First-principles data

crystal  symmetry  functional  remark  alloy formation enthalpy from the F$\bar{4}$3m parent compounds HfIrCuAl and HfNiCuAl [meV/atom]
Hf$_3$NiIr$_2$Cu$_3$Al$_3$  Imm2, No. 44  LDA  doubtful: it includes the strain energy of another functional's geometry  2.387